Calculated properties

* RbAlC2O6 [R-3], Co substituting for Al, 1 in 4: DFT-r2SCAN unit-cell parameter a 4.752 angstrom, c lattice constant 18.96 angstrom, average nearest-neighbor distance at the 6-coordinate dopant site 1.982 angstrom, relative variation of the volume per atom 1.450 %